First-principles data

Compound; Symmetry; System; Functional; Remark; Result
tungstenite (tungsten disulphide); P6_3/mmc; titanium atom occupying a tungsten lattice site (Ti_{W}), 2H polytype, at the measured lattice, charge 0, atom: Ti with 6 S at 2.40 Å, part of the defect; r²SCAN ΔSCF; "such values missed their lab check, which had only other elements; less sure, as charge may have moved towards the hole"; "Ti 2p core-level binding energy shift relative to substitutional Ti on the W site in charge state -2 0.91 eV; final-state relaxation contribution to the Ti 2p BE shift (reference: Ti on the W sublattice at charge -2) -0.13 eV"
rutile TiO2; P42/mnm; Rh on Ti's site, charge -1, atom: Ti with 6 O at 1.89 to 2.01 Å, 2.9 Å from the defect; HSE06 ΔSCF on r²SCAN geometries; such values missed their lab check, which had only other elements; Ti 2p core-level binding energy shift from the defect-free crystal -0.25 eV